Calculated properties

Si(100)-(2×1), with one H on each dimer atom, reaction Si-H* + Ge(OEt)4 → Si-Ge(OEt)3* + EtOH (ligand exchange on a hydrogen-ended surface), 1.18 nm² cell by transition-state theory on r2SCAN+rVV10 (remark: not checked against measurements; crowded by its periodic images) -> log10 of the rate constant of crossing the barrier in s⁻¹ (from the adsorbed state, 100 °C) -6.6, log10 of the rate constant of crossing the barrier in s⁻¹ (from the adsorbed state, 200 °C) -2.5, log10 of the rate constant of crossing the barrier in s⁻¹ (from the adsorbed state, 300 °C) 0.2, log10 of the rate constant of crossing the barrier in s⁻¹ (from the adsorbed state, 400 °C) 2.1
amorphous Ga-Zn-O with Ga:Zn = 1:5, Zn atom (bonded to 4 O; 3.06 Å from the defect) at interstitial H (charge +1; as a hydroxyl; nearest metals Zn at 2.6 Å, Zn at 2.6 Å, Zn at 2.7 Å, Zn at 3.1 Å and Ga at 3.4 Å) by HSE06 on r2SCAN geometries (remark: such values missed their lab check; a learned potential made the glass; includes a lasting rearrangement of the glass) -> quadrupole coupling C_Q of ⁶⁷Zn 24.4 MHz